DFT results

## Mg impurity at the hcp-Ru Σ13(31-40)[0001] STGB, solute on the Ru site 2.2 Å away from the interface plane, boundary area of 0.83 nm² per solute atom
r2SCAN meta-GGA results
remark: this method missed its lab check
solute segregation energy, referenced to a substitutional site in bulk Ru (negative values favour segregation): -0.60 eV

## Ni at the Ru(0001)/O-terminated α-quartz SiO2(0001) coincidence interface, areal solute density 1/0.82 nm⁻², commensurate 13:4 surface cells, θ = 13.9°, ε(SiO2) = -0.9%, -0.9%
DFT (PBEsol) results
remark: not checked against measurements; an idealized interface, with no sites tried inside the SiO2
min E_seg vs. substitutional solute in bulk Ru (E_seg < 0: segregation favored): -0.04 eV